Compound & Space group & Case & Functional & Remark & Result \\
\hline
reaction CoCp(CO)2(g) + 2 Si2Cl6(g) + 5/2 H2(g) → CoSi(s) + 3 SiCl4(g) + CH3CH2CH3(g) + C2H2(g) + 2 CO(g) & - & - & RPBE//rev-vdW-DF2 & this method missed its lab check, putting depositions too far uphill & E_elec(products) − E_elec(reactants) -0.21 eV; Gibbs free energy of reaction at 200 °C and 1 bar partial pressure of each gas -1.14 eV; Gibbs free energy of reaction at 300 °C and 1 bar partial pressure of each gas -1.38 eV; Gibbs free energy of reaction at 400 °C and 1 bar partial pressure of each gas -1.61 eV \\
W (tungsten) & Im-3m & randomly placed Pt atoms on W sites, 12.0 defects per 100 lattice sites & r2SCAN on PBEsol geometries & - & DOS at EF 0.59 states/(eV atom) \\
amorphous oxide of In and Zn in the atomic ratio 1:5 & - & O atom (bonded to 2 In and 2 Zn; 2.84 Å from the defect) at interstitial H (charge -1; as H on metal; nearest metals Zn at 1.7 Å, Zn at 1.7 Å, Zn at 2.6 Å, In at 2.6 Å and In at 3.3 Å) & LAK on r2SCAN geometries & such values missed their lab check; a learned potential made the glass; usually not the lowest form at this charge & ¹⁷O C_Q -2.21 MHz \\
BiSbTe3 & P2/m & Ni interstitial defect, ordered alloy & r2SCAN+rVV10 with HSE06 band edges & an unsure finite-size correction; a lower state may be missing; spin-orbit coupling matters here, and is left out; less sure for a partly filled d or f shell; a charge may not be stable; this method missed its lab check & E(0/2+) - E_VBM 0.12 eV; E_CBM - E(0/2+) 0.49 eV \\
the gas-phase oxygen transfer Rh(EtCp) + N2O → RhO(EtCp) + N2 & - & - & PBE0-D3(BJ)//ωB97X-D3(BJ) & the same calculation in ωB97M-V missed its lab check on activation energies; a far lower saddle may exist & enthalpy barrier at 298 K with respect to the free reactants on the triplet potential energy surface -33.4 kJ mol⁻¹ \\
amorphous oxide of In and Ga in the atomic ratio 1:5 & - & O atom (neighbours Ga at 1.87 Å (which has 4 O), Ga at 1.90 Å (4 O), Ga at 2.03 Å (4 O); 2.38 Å from the defect) at an O vacancy (charge 0; the missing O was bonded to 1 In and 2 Ga; nearest metals Ga at 1.4 Å, In at 1.7 Å, Ga at 2.6 Å, Ga at 3.5 Å and Ga at 3.5 Å) & r2SCAN with half a core hole & such values missed their lab check; a learned potential made the glass; includes a lasting rearrangement of the glass & O K-edge absorption onset shift relative to the same atom without the defect -0.24 eV; O K-edge NEXAFS centroid shift referenced to the same atom without the defect -0.02 eV \\
amorphous gallium zinc oxide (1:2 Ga:Zn) with one O replaced by N & - & averaged across sites & HSE06 & a learned potential made the glass; not checked against measurements, and a related check on crystals missed; a single hole may be bound too weakly & effective U parameter (correlation energy) 0.25 eV \\
third intermediate in the aqueous cleavage of the Si-O bond of SiF3-OZr(OH)3 (a cluster model of a silicate of Zr) by HF & - & 3 further explicit waters, etchant at 1 mol/L, associative path; at this point: adduct & B3LYP-D4/C-PCM & - & d(Si–O) for the bond to the leaving group 1.794 Å \\
gas-phase transition state leading from Ru(CH2CHCH2)2 and CH4 to the oxidative-addition product RuH(CH2CHCH2)2(CH3) & - & singlet channel, step 2 out of 2 & ωB97X-D3(BJ) & - & d(C–H) for the bond broken by the reaction 1.62 Å; C-H MBO (bond broken on reaction) 0.32; separation of the ruthenium and carbon atoms between which the reaction forms a bond 2.13 Å; Mayer bond order of the Ru–C bond formed in the reaction 0.73; separation of the ruthenium and hydrogen atoms between which the reaction forms a bond 1.57 Å; Mayer bond order of the Ru–H bond formed in the reaction 0.66 \\
second transition state in the aqueous cleavage of the Si-Ge bond of Si(OH)2-Ge on an edge of a ten-atom cage cut from silicon and capped with H, as on a (100) face, with Si elsewhere (a cluster model of SiGe) by HF2⁻ & - & 3 further explicit waters, etchant at 1 mol/L, associative path; at this point: Si-Ge breaks & B3LYP-D4/C-PCM & - & d(Si–Ge) for the bond to the leaving group 3.059 Å; magnitude of the imaginary vibrational frequency 64 cm-1 \\
rock-salt MgO:(B,N) with 1 B_Mg and 1 N_O in 16 formula units & - & minimum-energy configuration among those sampled, fully optimized, Cm symmetry, a ≤ b ≤ c in pseudocubic notation & PBEsol on r2SCAN+rVV10 geometries & this method missed its lab check & a-axis high-frequency permittivity ε∞ 3.26; high-frequency dielectric constant along b 3.24; ε∞ (E ∥ c) 3.24 \\
amorphous oxide of In and Zn in the atomic ratio 2:1 & - & In atom (bonded to 5 O; 3.25 Å from the defect) at an O vacancy (charge +2; the missing O was bonded to 3 In and 1 Zn; nearest metals In at 2.3 Å, In at 2.3 Å, In at 2.6 Å, Zn at 2.7 Å and In at 3.3 Å) & LAK on r2SCAN geometries & such values missed their lab check, which had only other elements; a learned potential made the glass; includes a lasting rearrangement of the glass & quadrupole coupling constant C_Q of ¹¹⁵In 175 MHz \\
antipolar orthorhombic Pbca ZrO2 with 3.12% uncompensated O vacancies on the O sites & - & lattice-matched to the (111) plane of the polar phase at 0% biaxial strain, in its own lowest-energy orientation, Zr32O62 supercell & LDA & not checked against measurements & energy relative to the polar orthorhombic Pca2_1 film -15.3 meV per formula unit \\
amorphous oxide of Ga and Zn in the atomic ratio 5:1 & - & O atom (neighbours Ga at 1.84 Å (which has 4 O), Ga at 1.94 Å (3 O), Ga at 1.98 Å (3 O); 2.49 Å from the defect) at an O vacancy with one H 2.0 Å away (charge -1; as H on metal; the missing O was bonded to 3 Ga; the metals nearest to the vacant site are Ga at 1.2 Å, Ga at 1.5 Å, Ga at 2.9 Å, Ga at 3.3 Å and Ga at 3.5 Å) & r2SCAN & not checked against measurements; a learned potential made the glass; metals trap two of the electrons; includes a lasting rearrangement of the glass; without the cell's charged background, about 0.2 eV higher per unit of positive charge; with the core hole its sign may differ & initial-state ΔBE(O 1s) vs. the O mean in the defect-free film 0.19 eV; initial-state contribution to the O 1s binding energy shift, referenced to the same atom with no defect present -1.05 eV \\
HfO2 (amorphous) contacted on both sides by Ti3AlC(001) & - & Ti atom (bonded to 1 H at 1.97 Å, 1 C at 2.16 Å, 1 O at 2.29 Å and 3 Al at 2.64 to 3.20 Å; bonded to the added H; in the electrode's outer plane) at interstitial H (0.9 Å outside the electrode's outer plane) in a stack & LAK ΔSCF on r2SCAN geometries & atoms' shifts narrowly missed their lab check; one small model of the interface; the stack's own moments are left out & ΔBE (Ti 2p, same atom, with defect minus without) 0.16 eV \\
amorphous oxide of In and Ga in the atomic ratio 3:1 & - & In atom (bonded to 6 O; 3.60 Å from the defect) at an O vacancy with one H 2.3 Å away (charge -1; as H on metal; the missing O was bonded to 4 In; the metals nearest to the vacant site are Ga at 1.6 Å, In at 2.2 Å, In at 2.3 Å, In at 2.6 Å and In at 3.7 Å) & r2SCAN & not checked against measurements; a learned potential made the glass; it may ionize in a larger cell; metals trap two of the electrons, and in HSE06 such forms are almost never as stable as charge +1; without the cell's charged background, about 0.2 eV higher per unit of positive charge; with the core hole its sign may differ & initial-state ΔBE(In 1s) vs. the In mean in the defect-free film 0.11 eV; initial-state contribution to the In 1s binding energy shift, referenced to the same atom with no defect present 0.06 eV \\
bare Ir(111) slab & - & N atom (in C4H12N2Ti; bonded to 2 C and Ti, and to Ir of the surface) of the adsorbed product of the step Ti(NMe2)3* → Ti(NMe2)2* + NMe2* (earlier: Ti(NMe2)4 dissociates at its bond to NMe2), adsorbed at a surface density of 0.98 × 10¹⁴ per cm² & r2SCAN ΔSCF on r2SCAN+rVV10 geometries & its lab check passed, but had no case like this; the product may have lower forms & N 1s core-level binding energy (CLBE, Fermi-level reference, aligned to one measured peak) 398.48 eV \\
BP (F-43m) with Be on 1.56% of the B sites (6.7×10²⁰ cm⁻³) & - & periodic array of neutral dopants, at the undoped r2SCAN lattice, no spin-orbit coupling & HSE06 on r2SCAN geometries & not checked against measurements & no. of itinerant holes per dopant atom 1; calculated undoped host band gap 1.963 eV \\
wet-etch reaction in which aqueous F⁻ breaks the Si-Si bond of silicon modeled as a Si(SiH3)(OH)2-SiH3 cluster & - & associative attack at 1 molar etchant, with 2 more water molecules included explicitly & DLPNO-CCSD(T)/CBS//B3LYP-D4 plus ωB97M-V/SMD solvation & this method missed its lab check & relative Gibbs energy of the post-reaction complex (25 °C, separated reactants as zero) -90.5 kJ mol⁻¹ \\
structurally distorted (100)-oriented cubic TaN with a bare surface & - & surface Ta atom (bonded to 5 N, and to N of the adsorbate; 0.6 Å below the adsorbate-free surface's top heavy atom) beside intact adsorbed NMe3, adsorbed at a surface density of 0.65 × 10¹⁴ per cm² & r2SCAN on r2SCAN+rVV10 geometries & the thin slab distorts; the surface is metastable, as it has a lower form & net Bader charge of the tantalum atom in the ground state 1.89 e; q_Bader(Ta) with the core hole (hole charge included) 1.40 e \\
polar Pca2₁ ZrO2 with cation-site fractions of 3.12% Mg and 3.12% W & - & zero stress, single Zr30MgWO64 SQS cell, homogeneous polarization switching with polar and spacer layers interchanged & r2SCAN & not checked against measurements; another path to the same state is lower & polarization switching barrier 55.4 meV per formula unit \\
a shorted capacitor of polar (Pca21) Hf0.5Zr0.5O2 (001) between Ti-ended TiN(111) electrodes & - & 8 cation planes thick, ordered alloy, rock-salt TiN strained to fit the film, abrupt single-domain model, polarization counted from cubic fluorite, polarized from bottom to top, with one added O atom in the top electrode, one per 79 Å², neutral cell, planes counted from the interface that the polarization points away from & r2SCAN+rVV10 & not checked against measurements; an electrode reconstructed; the defect may be spread over several sites; the film became distorted at an interface & local density of states at the Fermi energy in cation plane 7 0.055 per eV per cation; local density of states at the Fermi energy in cation plane 8 0.26 per eV per cation \\
rocksalt tantalum carbide & - & Ir substitutional on Ta & PBEsol & not checked against measurements & triply degenerate eigenvalue of the elastic dipole tensor (> 0 for dilatation of the crystal) -1.9 eV \\
bare Ta(110) & - & reaction NMe2* → MeN=CH2* + H* (ligand's decomposition on a metal; following HNMe2 → NMe2* + H), 1.23 nm² cell & r2SCAN+rVV10 & the saddle may be that of another motion; the starting surface has a lower form & ΔE‡ (from the start of the path) 0.02 eV \\